First-principles data

- CuCr$_{2}$S$_{4}$ (copper thiochromite) in I4$_{1}$/amd, No. 141, point defect Pt$_{Cr}$, 1/8 substitution: DFT (PBEsol) lattice constant a 6.864 Å, lattice parameter c 9.713 Å, mean dopant-site bond length (CN = 6) 2.382 Å, volumetric strain based on volume per atom 0.875 %